First-principles data

OFR2 run on Os2Be2Al (space group P4/mbm) finished: formation energy per atom = -0.35 eV per atom
r2SCAN+rVV10 run on InSiSe₃ (space group P3̄1m) finished: formation energy per atom = -0.61 eV per atom
HSE06+D3 run on Sr2NCl (space group R-3m) finished: formation energy per atom = -1.68 eV per atom
DFT (PBEsol) run on ThCr₂Si₂C (space group P4/mmm) finished: formation energy per atom = -0.56 eV per atom